Computed values

| Compound | Method | Remark | Result |
|---|---|---|---|
| bare Ge(100), with buckled dimers (p(2×2)) | HSE06//r²SCAN+rVV10 | a thin slab's edges, which may be those of its other face | valence band edge position vs. vacuum -5.05 eV; E<sub>C</sub> relative to E<sub>vac</sub> -4.41 eV |
| amorphous Si3N4 with 4.3 NH2 and 4.3 NH per nm² | HSE06//r²SCAN+rVV10 | one small patch, and a learned potential made the glass; the surface is metastable, as it has a lower form; a thin slab's edges, which may be those of its other face | valence band edge position vs. vacuum -5.13 eV |
| bare rutile SnO2(110) | HSE06//r²SCAN+rVV10 | a thin slab's edges, which may be those of its other face | valence band edge position vs. vacuum -8.64 eV; E<sub>C</sub> relative to E<sub>vac</sub> -6.22 eV |
| hydroxylated monoclinic ZrO2(-111), with 2.3 terminal OH, 2.3 bridging OH and 2.3 H2O per nm² | HSE06//r²SCAN+rVV10 | a thin slab's edges, which may be those of its other face | valence band edge position vs. vacuum -7.36 eV; E<sub>C</sub> relative to E<sub>vac</sub> -1.85 eV |